First-principles data

Formula, Case, Theory, Remark, Reaction energy (final less initial state) [eV]
regular Hf–O bond near the HfO2/Ge(001) interface, "1.8 Å into the amorphous HfO2 from interface 1, the upper (001) face of Ge against HfO2, total charge 0, reaction: among the atoms of Hf-O + HF, a step that breaks O-Hf, O-Hf, O-Hf, O-Hf, Hf-O and O-H and forms O-Hf and O-H", RPBE, one path at one site in one model; not checked against measurements, -0.39
dangling bond of Ge3≡Ge• type near the Ge(001)/GeO2 interface, "0.9 Å into the Ge from interface 1, total charge 0, reaction: Ge-F + H2O → Ge-OH + HF", hybrid DFT (HSE06), one path at one site in one model; an end point may not be fully relaxed; not checked against measurements, 0.10
vacant O site near the boundary between SiO2 and GaN(1-100), "0.7 Å into the amorphous SiO2 from interface 1, total charge 0, reaction: the O vacancy + H2 → 2 H on its cations", DFT (r2SCAN), one path at one site in one model; an end point may not be fully relaxed; the path dips below its end; the end differs between HSE06 and r2SCAN; not checked against measurements, 0.98
an O vacancy near the interface of HfO2 on Si(001), "6.5 Å into the amorphous HfO2 from interface 1, the upper (001) face of Si against HfO2, total charge 0, reaction: the O vacancy + H2 → 2 H on its cations", RPBE, "one path at one site in one model; the start was held apart, and is no minimum; the H2 is bound to the site; not checked against measurements", -1.77
a Ga dangling bond (backed by three N) near the interface of SiO2 on the polar faces of Al0.25Ga0.75N, "0.6 Å into the Al0.25Ga0.75N from interface 1, the metal face, (0001), of Al0.25Ga0.75N against SiO2, total charge 0, reaction: among the atoms of Ga-H + NH3, a step that breaks Ga-H, Ga-O and N-H and forms Al-N, Al-H, Ga-O and H-H", r2SCAN+rVV10, one path at one site in one model; the H2 is bound to the site; not checked against measurements, 1.15
non-defect Si-O bond near the interface of a-SiO2 covered by a-Al2O3, "0.4 Å into the amorphous Al2O3 from interface 1, total charge 0, reaction: among the atoms of Si-O + a free H atom, a step that breaks Al-O, Al-O and Al-O and forms Al-O and O-H", HISS, one path at one site in one model; not checked against measurements, 1.10
SiO2 on pseudomorphic Si0.5Ge0.5(001) with the in-plane lattice constant of Si, "Si dangling bond (backed by two Si and one Ge, a model of the Pb1 centre) near the interface, 1.0 Å into the Si0.5Ge0.5 from interface 1, total charge 0, reaction: Si• + HCl → Si-Cl + H", HISS, one path at one site in one model; not checked against measurements, 1.23
regular C-C bond near the interface of SiO2 with the (0001) and (000-1) faces of 4H-SiC (model 4), "1.1 Å into the 4H-SiC from interface 1, the Si face, (0001), of 4H-SiC against SiO2, total charge +1, reaction: among the atoms of C-H-C, a step that breaks C-H and forms C-C and O-H", HISS, one path at one site in one model; the products have a lower arrangement; not checked against measurements, 0.20
V_O near the a-SiO2/β-Ga2O3(-201) interface, "0.4 Å into the amorphous SiO2 from interface 1, total charge +2, reaction: H in the O vacancy + H on a nearby anion → the vacancy + H2", HISS, one path at one site in one model; an end point may not be fully relaxed; the reactants have a lower arrangement; the products have a lower arrangement; not checked against measurements, -0.67
a Si dangling bond (backed by three Si) near the interface of HfSiO4 on Si(001), "0.5 Å into the Si from interface 2, the lower (001) face of Si against HfSiO4, total charge 0, reaction: Si• + H2O → Si-OH + H", r2SCAN+rVV10, "one path at one site in one model; the released atom ends up bonded, not free; an end point may not be fully relaxed; the path dips below its start; the path dips below its end; not checked against measurements", -0.22
vacant O site near the junction of SiO2 with the (001) surface of Si, "0.0 Å into the Si from interface 1, total charge 0, reaction: Si-Si + NH3 → Si-NH2 + H-Si", HISS, one path at one site in one model; the bonds that change differ from those named; may include a change elsewhere in the stack; not checked against measurements, 0.51
normal Si-N bond in the near-interface region of Si3N4 on the polar faces of Al0.25Ga0.75N, "1.1 Å into the amorphous Si3N4 from interface 2, the N face, (000-1), of Al0.25Ga0.75N against Si3N4, total charge 0, reaction: Si-N + H2O → Si-OH + H-N", r2SCAN+rVV10, one path at one site in one model; the bonds that change differ from those named; an end point may not be fully relaxed; may include a change elsewhere in the stack; the path dips below its end; not checked against measurements, -0.04
"near-interface Si dangling bond backed by three O, SiO2 on Si0.75Ge0.25(001) strained to Si", "3.6 Å into the amorphous SiO2 from interface 2, total charge 0, reaction: Si-H + NH3 → Si-NH2 + H2", hybrid DFT (HSE06), one path at one site in one model; an end point may not be fully relaxed; the reactants have a lower arrangement; the products have a lower arrangement; not checked against measurements, -0.24
"near-interface oxygen vacancy in a-SiO2/a-InGaZnO4, structural model 2", "1.8 Å into the amorphous SiO2 from interface 1, total charge 0, reaction: among the atoms of Si-Si + NH3, a step that breaks Si-H and N-H and forms Si-H and N-H", r2SCAN+rVV10, "one path at one site in one model; only one step of a longer route, starting from an intermediate; not checked against measurements", 0.00
"dangling bond on a Ga atom back-bonded to two As and one O, near the interface between Al2O3 and In0.5Ga0.5As(001) terminated by cations", "0.5 Å into the In0.5Ga0.5As from interface 2, the lower cation-terminated (001) face of In0.5Ga0.5As against Al2O3, total charge 0, reaction: among the atoms of Ga-H + H′2, a step that breaks In-H and H-H and forms Ga-H, In-O and H-H", HISS, one path at one site in one model; the reactants have a lower arrangement; not checked against measurements, -0.65
an As dangling bond (backed by three Ga) near the interface of HfO2 on GaAs(110), "1.2 Å into the GaAs from interface 2, the lower (110) face of GaAs against HfO2, total charge 0, reaction: As• + NH3 → As-NH2 + H", r2SCAN+rVV10, "one path at one site in one model; the released atom ends up bonded, not free; not checked against measurements", 1.92